Calculated properties

- Co2Ge (space group Pnma), spins ferromagnetic: LDA magnetization M 0.2 μB per atom